crystal; space group; system; method; remark; vacancy trapping energy of interstitial boron neglecting zero-point energy (positive when trapping is favorable) [eV]; binding energy Eb between the vacancy and the B interstitial (zero-point vibrations included, positive if binding is favourable) [eV]
Ta2N; P-31m; B trapped at a vacancy of N, the lowest of the inequivalent N sites, B next to 6 Ta; r2SCAN meta-GGA; "not checked against measurements; the lowest interstitial has a host atom off its site, which may take a high barrier to reach; in the undisturbed crystal it would dissolve less, bind to vacancies more strongly and perhaps move faster"; 2.19; 2.19